Fe3Pt4Ti2(001) surface [C2/m], 23.0 Å thick layer by DFT (r2SCAN) (remark: doubtful) -> magnetization M 1.0 μ_B/atom
Ni2AuCu [I-4m2], (100) surface, 3.7 Å film by DFT-PBEsol (remark: doubtful) -> magnetization M 0.2 μ_B/atom
As2BaO8V [C2/m] by vdW-DF2 -> magnetization M 0.1 μ_B/atom
As4BaCo6(101) surface [I4/mmm], 3.7 Å thick layer by DFT-PBEsol (remark: doubtful) -> magnetization M 0.1 μ_B/atom
Cr2MnO8 [P-3] by mTASK -> magnetization M 0.3 μ_B/atom
Co2FeNi [R3m] by DFT-PBEsol -> magnetization M 1.6 μ_B/atom
Co4Ni3(0001) surface [P63/m], 4.0 Å thick layer by hybrid DFT (HSE06) -> magnetization M 1.6 μ_B/atom
Al5CoCu2Rh2(010) surface [Amm2], 4.2 Å thick layer by EV93 -> magnetization M 0.0 μ_B/atom
K2NaCrF6 [Fm-3m], (110) surface, 11.7 Å film by N12 -> magnetization M 0.3 μ_B/atom
CoP2U [P4/nmm] by HSE03 -> magnetization M 0.7 μ_B/atom
Co2Zn2Ga [P4/mbm], (100) surface, 8.8 Å film by HISS -> magnetization M 0.5 μ_B/atom
Fe2HfNi3 [Imm2] by DFT (r2SCAN) -> magnetization M 1.0 μ_B/atom
Ge2Ir2U [P4/nmm] by DFT (LDA) (remark: not the ground state) -> magnetization M 0.2 μ_B/atom
BCCoZr, (100)-oriented film, approximately 10 Å thick, indexed in the ordered unit cell, with Fe on the outermost Co sites by DFT-PBEsol -> magnetization M 0.1 μ_B/atom
AlCoCu2(010) surface [C2/m], 5.4 Å thick layer by DFT (r2SCAN) -> magnetization M 0.4 μ_B/atom
Co2Fe3Ni [P4mm] by DFT-PBEsol -> magnetization M 1.8 μ_B/atom